Simulation summary

| Compound | Space group | System | Method | Remark | Result |
|---|---|---|---|---|---|
| wurtzite AlN(0001) capacitor with shorted NiAl(110) electrodes | - | 8 cation planes thick, CsCl-type NiAl strained to fit the film, abrupt single-domain model, polarized from bottom to top, with one N moved from the film's outermost layer into the electrode at the top interface, one per 42 Å², neutral cell | PBEsol on r2SCAN+rVV10 geometries | not checked against measurements; the electrode is strained by up to 6.0%; includes a slide or shear of the stack; includes the electrode's rearranging | energy to transfer that N atom into the electrode 4.03 eV |
| tetragonal hafnium(IV) silicate | I41/amd | Cu_Hf center | r2SCAN meta-GGA | - | distance between Cu and its nearest neighbor O in the -3 charge state 2.17 Å; off-center displacement of Cu (charge state -3) 0.01 Å |
| rupture of the B–O bond of B(OH)2-OSi(OH)3 (a molecular model of borosilicate glass) by the HF2⁻ anion in water | - | 1 M etchant, no further explicit water, associative path | r2SCAN-D4/SMD//B3LYP-D4 | this method missed its lab check; with so few waters the separated reactants lie too high, so the etchant seems too reactive | ΔG_RC relative to isolated reactants (T = 25 °C) -19.7 kJ/mol; Gibbs energy of activation for TS1 measured from the separated reactants (B-F formation and H transfer, 25 °C) 14.3 kJ/mol; free energy of the adduct intermediate relative to the isolated reactants at 25 °C -17.8 kJ/mol; ΔG‡ of the second TS (B–O scission with H transfer, 25 °C) measured from the separated reactants 37.3 kJ/mol; G_rel of the product complex (25 °C, reference: infinitely separated reactants) -33.3 kJ/mol |
| Cl-for-OH exchanged Si(111) (5.2 per nm²) starting from one OH on every top Si | - | removal of one surface atom as SiCl2(g), surface unit cell of 1.15 nm² | RPBE//r2SCAN+rVV10 | not checked against measurements; an upper bound | energy required for removal at the least strongly held site found, any ligands being taken from the surface 4.24 eV |
| Be/Zr co-substituted wurtzite GaN with cation-site fractions of 4.17% Be and 4.17% Zr | - | cell and ions relaxed to zero stress, single Ga44Be2Zr2N48 SQS cell | HSE06 hybrid DFT | not checked against measurements | piezoelectric coupling coefficient k_t^2 1.9 % |
| otherwise clean InAs(001) with the β2(2×4) reconstruction | - | reaction CH3* → CH3(g) (desorption of a radical) at a surface In atom at the trench's edge, with a bare neighbouring As atom, 2.96 nm² surface cell | RPBE//r2SCAN+rVV10 | not checked against measurements | desorption energy 0.96 eV |
| TaI adsorbed on the Al-terminated Al3Ta(110) surface precovered with 17.2 Al atoms/nm² | - | 1.4 nm² surface supercell | RPBE//rev-vdW-DF2 | the same calculation in rev-vdW-DF2 missed its lab check on clean surfaces; the surface itself rearranges; an adsorbed state may be short-lived | formation energy relative to Ta(s), HI(g) and H2(g) 0.04 eV; adsorption energy difference from the bare surface (positive if weaker) 0.10 eV |
| 2H-aluminium nitride | - | nearest-neighbor Zr_Al–V_N pair, charge -1, spin 1/2, about Cs symmetry, nucleus: Zr with 4 N at 2.12 to 2.86 Å, part of the defect and with the most spin | r2SCAN on HSE06 geometries | hardly checked against measurements for such a metal; the orbital term is left out, and may be large; the isotropic part lacks core polarization; in a test radical the isotropic part was over 25% off the all-electron value | ⁹¹Zr dipolar hyperfine term T (A∥ = a_iso + 2T) -29.1 MHz |
| SiO2/4H-SiC structure (polar faces) after nitridation | - | C atom (bonded to 4 Si at 1.88 to 1.91 Å; 2.8 Å from the defect's centre; 1.3 Å into the 4H-SiC from the interface at the Si face (0001) of 4H-SiC) at interstitial H (charge 0; spin moment 1 μB; 1.5 Å into the amorphous SiO2 from the interface at the Si face (0001) of 4H-SiC) in a stack | PBEsol ΔSCF on HSE06 geometries | atoms' shifts narrowly missed their lab check; one small model of the interface; the mean of any spin-split line; includes a wider rearrangement of the stack; atoms move off their sites | C 1s chemical shift relative to the same atom in the absence of the defect 1.38 eV |
| amorphous oxide of In and Zn in the atomic ratio 1:3 | - | Zn atom (bonded to 5 O; to 4 O without the defect; 3.71 Å from the defect) at an O vacancy with one H 3.0 Å away (charge -1; as H on metal; the missing O was bonded to 1 In and 3 Zn; the metals nearest to the vacant site are Zn at 1.4 Å, Zn at 1.5 Å, In at 2.1 Å, Zn at 2.5 Å and Zn at 3.2 Å) | r2SCAN meta-GGA | such values missed their lab check; a learned potential made the glass; it may ionize in a larger cell; metals trap two of the electrons, and in HSE06 such forms are almost never as stable as charge +1 | zinc-67 quadrupolar coupling C_Q -18.1 MHz; η_Q 0.73 |
| amorphous In-Ga-Zn oxide (In:Ga:Zn = 1:3:2) | - | Ga atom (bonded to 4 O; 2.40 Å from the defect) at interstitial H (charge +1; as a hydroxyl; nearest metals Ga at 2.3 Å, Ga at 2.4 Å, Zn at 2.5 Å, Zn at 2.9 Å and Ga at 3.1 Å) | r2SCAN meta-GGA | such values missed their lab check; a learned potential made the glass; includes a lasting rearrangement of the glass | ⁷¹Ga quadrupolar coupling constant C_Q -12.3 MHz; η_Q 0.81 |
| intermediate of the gas-phase ligand exchange Pt(CH3)2(cod) + SiH(CH3)3 → PtH(CH3)(cod) + Si(CH3)4 | - | singlet, whose only reacting bonds are the old Pt-C and the new Pt-H; cod: 1,5-cyclooctadiene | ωB97X-D3(BJ) | - | entropy change from the isolated reactants at 298 K and 1 bar -191.4 J/(mol K); length of the extra platinum-silicon bond connecting the two reaction partners 2.32 Å; Mayer bond order of the extra platinum–silicon bond connecting the two reactant fragments 0.85; Σq_Hirshfeld (atoms of reactant 1) 0.11 e |
| amorphous In-Ga-Zn oxide (In:Ga:Zn = 5:1:3) | - | O atom (bonded to 3 In and 1 Zn; 3.05 Å from the defect) at interstitial H (charge -1; as a hydroxyl; nearest metals Zn at 2.6 Å, Zn at 2.6 Å, In at 2.6 Å, In at 2.6 Å and Ga at 2.7 Å) | HSE06 on r2SCAN geometries | such values missed their lab check; a learned potential made the glass; metals trap two of the electrons, and in HSE06 such forms are almost never as stable as charge +1; includes a lasting rearrangement of the glass | ¹⁷O QCC (C_Q) -2.15 MHz |
| a shorted capacitor of polar (Pca21) ZrO2 (001) between W(110) electrodes | - | 8 cation planes thick, bcc W strained to fit the film, abrupt single-domain model, polarization counted from cubic fluorite, with 1/2 F added for each outermost cation at its top interface, at the top electrode | PBEsol on r2SCAN+rVV10 geometries | the same calculation in r2SCAN+rVV10 missed its lab check; includes any change in the interface's bonding | change in electron barrier height on polarisation reversal (pointing away from the electrode minus towards it) -0.42 eV |
| reaction Mo(N(CH3)2)4* → Mo(N(CH3)2)3* + N(CH3)2* on Si-terminated tetragonal MoSi2(112) precovered with 4.8 CH3 per nm² | - | 1.65 nm² surface supercell | harmonic transition-state theory on RPBE//rev-vdW-DF2 | the surface itself rearranges; the layer rearranges into a higher form than its reference, and a lower one may exist; DFT didn't follow the whole path; may be too fast, as any rise to the separated fragments isn't counted | log10(s_r) at 300 °C, with s_r the reactive sticking coefficient without blocking by the layer -58.9 |
| zinc-blende AlAs | F-43m | interstitial P, charge -1, no free-carrier scattering, 1e20 defects/cm³ | HSE06 (partly with r2SCAN force constants) + T-matrix and Boltzmann transport | the same calculation in r2SCAN missed its lab check on dopants that give free carriers; the defect's scattering is probably a little low; from a small supercell, whose images affect the defect strongly | avg. phonon-defect relaxation rate 1/τ_def (f = 0.5 THz) 0.079 ns⁻¹; avg. phonon-defect relaxation rate 1/τ_def (f = 1 THz) 1.8 ns⁻¹; avg. phonon-defect relaxation rate 1/τ_def (f = 1.5 THz) 19 ns⁻¹; avg. phonon-defect relaxation rate 1/τ_def (f = 2 THz) 120 ns⁻¹; avg. phonon-defect relaxation rate 1/τ_def (f = 3 THz) 91 ns⁻¹; avg. phonon-defect relaxation rate 1/τ_def (f = 4 THz) 74 ns⁻¹ |
| polar orthorhombic (Pca21) Hf0.5Zr0.5O2 with Sr on 3.12% of the cation sites and compensating vacancies on 1.56% of the O sites | - | (001) film at -3% biaxial strain, one quasi-random Zr16Hf15SrO63 cell, uniform polarization reversal with the polar and spacer layers swapping roles | r2SCAN+rVV10 | - | volume per cation at the transition state 32.43 Å³; calculated electronic band gap (at the transition state) 4.23 eV |
| gaseous SiH(OMe)3 | - | name: trimethoxysilane | G0W0@ωB97X-D3(BJ)//ωB97X-D3(BJ) | not checked against measurements | vertical ionization energy from occupied level 12 (counted from the HOMO, degenerate levels as one) 22.5 eV; vertical ionization energy from occupied level 13 (counted from the HOMO, degenerate levels as one) 23.0 eV; vertical ionization energy from occupied level 14 (counted from the HOMO, degenerate levels as one) 31.1 eV; vertical ionization energy from occupied level 15 (counted from the HOMO, degenerate levels as one) 31.9 eV |
| baddeleyite-type hafnium(IV) oxide | - | Nb_Hf center, charge 0, spin 1/2, about C1 symmetry, nucleus: O with 1 Nb at 2.16 Å and 3 Hf at 2.16 to 2.26 Å, 2.16 Å from the atom with the most spin | PBEsol on HSE06 geometries | - | isotropic part of the ¹⁷O hyperfine tensor 2.22 MHz; anisotropic part b of the ¹⁷O hyperfine interaction (A∥ = a_iso + 2b) -3.76 MHz; ¹⁷O C_Q -1.04 MHz; spin density integrated over the atom's Voronoi cell 0.036 electrons |
| a-InGaZnO4 (6.9 OH/nm²) | - | F atom (in ClF; bonded to Cl; accepting an H bond from O) of reacted ClF3 (split into ClF2O (with O from the slab, on In) and F (on In)), adsorption density 0.86 nm⁻² | PBEsol ΔSCF on r2SCAN+rVV10 geometries | not checked against measurements; one small patch, and a learned potential made the glass; the surface is metastable, as it has a lower form; other products may be lower; less sure, as electrons probably drifted into a level that the hole pulls down | F 1s core-electron binding-energy shift relative to molecular ClF3 in the gas phase, F bound to Cl, mean over 3 atoms -3.92 eV |
| ordered Hf0.5Zr0.5O2 | Pc | Fe_Hf center, μ_tot(q = +1) = 5 μB, μ_tot(q = 0) = 6 μB | HSE06 hybrid DFT | the same atoms are lower as another defect; the spin is unsure; the host also self-traps holes; such barriers missed their lab check, and real ones can be far lower | ΔE_b for hole capture, q = 0 (classical, from potential energy curves along the configuration coordinate) 0.03 eV; ΔE_b for h⁺ capture (Marcus), initial charge state 0 0.05 eV |
| reaction SiHCl3* → SiCl3* + H* on Ni/Si-terminated NiSi(111) precovered with 1.9 (Cp) per nm² | - | 1.54 nm² surface supercell | optB88-vdW//rev-vdW-DF2 | the same calculation in rev-vdW-DF2 missed its lab check on clean surfaces' barriers; the saddle is mainly another motion than the bond's breaking; the clean surface's cell may differ in width | coverage-induced shift of the transition-state energy from its clean-surface value, both relative to the gas phase -0.26 eV |
| clean Ni(100) | - | etch step SF6(g) → 2 F (each on 2 Ni) + SF4 (on 2 Ni), where the SF4 is held only through its F, with no bond from its S to the surface (SF6 breaking its S-F bond), surface unit cell of 0.96 nm² | rev-vdW-DF2//r2SCAN+rVV10 | not checked against measurements | activation energy from the adsorbed state 0.19 eV; relative energy of the transition state, with the separated reactants as zero 0.01 eV; E_a,rev 2.61 eV; overall activation energy, taken as the largest climb from any state to a later one 0.19 eV |
| [MoO3(C6H5O3)(OH)]²⁻(aq) | - | distorted octahedral, singlet, ligand bound by 1 carbonyl O and 1 phenolic O; ligand, in any protonation state: maltolate | ωB97M-V/SMD//B3LYP-D4 with no outer waters | - | WBI(Mo–O), ligand phenolic group 0.30; Wiberg bond order between Mo and the ligand's carbonyl O 0.18; min. WBI(Mo=O) 1.40; highest Wiberg bond index between molybdenum and an oxo oxygen 1.47; Mo-OH bond order (Wiberg) 0.46 |
| vitreous LaAlO3 | - | reaction Al-O + H2O → Al-OH + H-O of one molecule with one Al-O bond, one site chosen for a low-lying TS, bond length 1.71 Å, attacked Al neighbors: 4 O, leaving O neighbors: 1 Al + 2 La, angles to the bond: 128°, 130° | r2SCAN on r2SCAN+rVV10 geometries | the same calculation in r2SCAN+rVV10 missed its lab check on reaction energies; a learned potential made the glass; other bonds change too; the search is unsure in glasses with a metal; the attacked bond doesn't fully break; includes a lasting rearrangement of the glass | E(product) − E(empty glass) − E(free molecule) -0.56 eV |
| CHCCHCHO adsorbed on Rh(100) | - | - | rev-vdW-DF2 | this method missed its lab check | ΔE_f (vs. CH4(g), H2O(g), H2(g)) 3.47 eV |
| first transition state in the aqueous oxidation of the Ga-As bond of Ga(OH)2(H2O)-AsH2 (a cluster model of GaAs) by H2O2 with H3O⁺ | - | 3 further explicit waters, etchant at 1 mol/L, its parts already together, multistep oxidation; at this point: Ga-O forms and H transfer | ωB97M-V/SMD//B3LYP-D4 | - | Wiberg bond index of the Ga–As bond to the leaving group 0.98; intrinsic atomic orbital (IAO) charge on the Ga center 1.02 e; IAO charge on the leaving As -0.11 e; Wiberg bond index of the forming Ga–O bond 0.38 |
| CHC(O)CHC(O)O* dissociation to CC(O)CHC(O)O* + H* at the (111) surface of platinum | - | - | rev-vdW-DF2 | - | C–H distance in the transition state, breaking bond 1.33 Å; absolute value of the transition-state imaginary frequency, frozen slab 119 cm⁻¹; net Bader charge on the adsorbate in the activated complex -0.74 e; ΔZPE‡ (forward) -0.14 eV |
| fluorinated anatase TiO2(001), with 4.7 terminal F per nm², after adsorbing 6.2 HF per nm² | - | reaction HF(g) → HF(surface, split or whole), 1.28 nm² cell | rev-vdW-DF2//r2SCAN+rVV10 | not checked against measurements; a rebuilt layer, which a real surface needn't reach | avg. reaction energy, zero to current coverage -1.05 eV; mean reaction energy between 4.7 nm⁻² and this coverage -0.91 eV |
| zinc-blende Si0.5Ge0.5 | - | vanadium interstitial defect, an ordered alloy, charge 0, spin 1/2, about C3v symmetry, nucleus: Si with 4 Ge at 2.39 to 2.40 Å, 4.6 Å from the atom with the most spin, mean of 6 alike | HSE06 hybrid DFT | the ground state is unsure | spin density integrated over the atom's Voronoi cell -0.006 electrons; net s-electron spin within the atom's projector augmented-wave sphere -0.002 electrons; p-orbital spin population in the atom's PAW sphere -0.002 electrons |
| O vacancy near an interface of the Hf0.5Zr0.5O2/SiO2/Si(001) stack | - | interface 2 (first one between SiO2 and Hf0.5Zr0.5O2), 0.1 Å into a-Hf0.5Zr0.5O2 | r2SCAN meta-GGA | one site in one model; the glass itself may hold the carrier; the defect moves or rebonds away from this site; includes a wider rearrangement of the stack; a lower structure may be missing; the same calculation in HSE06 missed its lab check | thermodynamic transition level ε(+2/0) relative to the Si valence band maximum 0.75 eV |
| [NiCl(H2O)5]²⁺ dissolved in water | - | octahedral coordination, spin doublet | B3LYP-D4/C-PCM with no outer waters | spin-contaminated | length of the Ni–Cl bond 2.181 Å; length of the shortest Ni–OH₂ bond 1.943 Å; Ni–H2O bond length (max) 2.040 Å |